Computed values

the gas-phase ion-pair formation e⁻ + HtBu-amd → CH3C(NH)NC(CH3)3⁻ + tBu⁺ + e⁻, parent molecule: N,N'-di-tert-butylacetamidine by PBE0-D3(BJ)//ωB97X-D3(BJ) (remark: not checked against measurements) -> thermodynamic threshold (T = 0 K) 7.89 eV